Simulation summary

With evGW0@r2SCAN, we obtain for MgSnBr6 in R-3, rhombohedral a calculated band gap of 3.2 eV.
Calculations on YTi2Al6 in P6/mmm, hexagonal (fixed YSc2Al6 cell) with DFT (LDA) yield a calculated band gap of 0.0 eV.